First-principles data

Crystal, Space group, System, Functional, Remark, Result
BaIr2Ga5, Immm, -, optPBE-vdW, -, density of electronic states g(E) within roughly 0.2 eV on either side of the Fermi level 0.464 states/eV per atom
Mn5In2Al, "I4/mmm, #139", -, HISS, -, density of electronic states g(E) within roughly 0.2 eV on either side of the Fermi level 0.342 states/eV per atom; spin polarization near the Fermi level -38.47 %; maximum spin magnetic moment on a single atom 3.858 Bohr magnetons
Ba2LaCoO6, Fm-3m, +2% biaxial strain in the (001) plane, DFT-PBEsol, -, density of electronic states g(E) within roughly 0.2 eV on either side of the Fermi level 0.565 states/eV per atom; spin polarization near the Fermi level -99.07 %; maximum spin magnetic moment on a single atom 1.372 Bohr magnetons; strain energy 9.552 meV atom⁻¹; mean in-plane normal stress in the tension-positive convention 5.186 GPa
AuZn2Ge, P4/mmm, -, PBEsol+D3(BJ), -, density of electronic states g(E) within roughly 0.2 eV on either side of the Fermi level 0.305 states/eV per atom; ⟨v_F⟩ 10.54 10⁵ m/s
NiPtIn3, "P2/m, #10", in the PtAuIn3 lattice, DFT-r2SCAN, -, density of electronic states g(E) within roughly 0.2 eV on either side of the Fermi level 0.339 states/eV per atom
Co4ZnGaN2, "P-6m2, #187", -, MS0, -, density of electronic states g(E) within roughly 0.2 eV on either side of the Fermi level 0.360 states/eV per atom
GeSe (germanium monoselenide), "P63/mmc, #194", "+2.4% biaxial strain in (10-10), no Poisson relaxation", DFT-r2SCAN, -, density of electronic states g(E) within roughly 0.2 eV on either side of the Fermi level 0.125 states/eV per atom; strain energy 11.22 meV atom⁻¹; mean in-plane normal stress in the tension-positive convention 3.144 GPa
Hf5Mn4Cu, "P4/mmm, #123", +2.4% [110] uniaxial strain, WC, -, density of electronic states g(E) within roughly 0.2 eV on either side of the Fermi level 1.046 states/eV per atom; spin polarization near the Fermi level -33.09 %; maximum spin magnetic moment on a single atom 0.833 Bohr magnetons
hcp Al, P63/mmc, +1.8% shear strain between [0001] and [11-20], LAK, -, density of electronic states g(E) within roughly 0.2 eV on either side of the Fermi level 0.379 states/eV per atom; ⟨v_F⟩ 15.09 10⁵ m/s
YIr2In, "P63/mmc, #194", -, DFT-r2SCAN, -, density of electronic states g(E) within roughly 0.2 eV on either side of the Fermi level 0.953 states/eV per atom
Zr3NiO, "Cmcm, #63", "+2.25% biaxial strain in (010), no Poisson relaxation", DFT-PBEsol, "doubtful: the average over energy may be far from the value at the Fermi level itself, and can even change the other way", density of electronic states g(E) within roughly 0.2 eV on either side of the Fermi level 0.691 states/eV per atom
La2Co2Pb, "R-3m, #166", in the La2Co2Ge lattice, rev-vdW-DF2, -, density of electronic states g(E) within roughly 0.2 eV on either side of the Fermi level 0.957 states/eV per atom
L12 VPd3, -, +4.5% [001] uniaxial strain, DFT-PBEsol, -, density of electronic states g(E) within roughly 0.2 eV on either side of the Fermi level 1.162 states/eV per atom; ⟨v_F⟩ 2.131 10⁵ m/s; spin polarization near the Fermi level 86.89 %; maximum spin magnetic moment on a single atom 1.321 Bohr magnetons; strain energy 15.43 meV atom⁻¹; tension-positive uniaxial stress 7.923 GPa
BaPt3Cu2, "P6/mmm, #191", +1.2% [0001] uniaxial strain, r²SCAN+SOC, -, density of electronic states g(E) within roughly 0.2 eV on either side of the Fermi level 0.445 states/eV per atom; strain energy 1.211 meV atom⁻¹; tension-positive uniaxial stress 2.135 GPa
Nb2TiMo, P4/mmm, -, DFT (LDA), -, density of electronic states g(E) within roughly 0.2 eV on either side of the Fermi level 1.321 states/eV per atom; ⟨v_F⟩ 4.091 10⁵ m/s
TiMo5Ge2, "P-4m2, #115", P = 8 GPa, r²SCAN-L, -, density of electronic states g(E) within roughly 0.2 eV on either side of the Fermi level 0.457 states/eV per atom
β-Cr2N, P-31m, -0.8% uniaxial strain along [0001], optB86b-vdW, -, density of electronic states g(E) within roughly 0.2 eV on either side of the Fermi level 1.055 states/eV per atom
Pt2NiCu3, C2/m, -, DFT (LDA), -, density of electronic states g(E) within roughly 0.2 eV on either side of the Fermi level 0.604 states/eV per atom
Mg4PbP2As2, "P4/mmm, #123", -, rSCAN, "doubtful: the average over energy may be far from the value at the Fermi level itself, and can even change the other way", density of electronic states g(E) within roughly 0.2 eV on either side of the Fermi level 0.603 states/eV per atom
Ti2WHf3, "P4/mmm, #123", -, DFT-r2SCAN, -, density of electronic states g(E) within roughly 0.2 eV on either side of the Fermi level 1.688 states/eV per atom
Ag2MoBr6, "R-3, #148", "ε = +1% along [11-20], all other strain components zero", r²SCAN+rVV10, -, density of electronic states g(E) within roughly 0.2 eV on either side of the Fermi level 0.555 states/eV per atom; spin polarization near the Fermi level 96.44 %; maximum spin magnetic moment on a single atom 2.073 Bohr magnetons; strain energy 0.291 meV atom⁻¹; tension-positive uniaxial stress 0.440 GPa
In3AlN2As2, Pm, on the lattice of Ga3AlN2As2, DFT (LDA), -, density of electronic states g(E) within roughly 0.2 eV on either side of the Fermi level 0.180 states/eV per atom
CdHgZnTe3, "I4mm, #107", P = 1 GPa, DFT-PBEsol, -, density of electronic states g(E) within roughly 0.2 eV on either side of the Fermi level 0.457 states/eV per atom
MnPd3Ni4, "Immm, #71", in the MnPd3Cu4 lattice, BEEF-vdW, -, density of electronic states g(E) within roughly 0.2 eV on either side of the Fermi level 1.183 states/eV per atom; spin polarization near the Fermi level -75.83 %; maximum spin magnetic moment on a single atom 3.902 Bohr magnetons